First-principles data

Calculations on LiTlCdO3 (space group P21/m) with r²SCAN yield an electron effective mass at 10° from the normal to the ab plane of 0.22 m₀, an effective mass mn* for electrons 10° away from the a axis of 0.26 m₀ and an effective electron mass in the b direction of 0.27 m₀.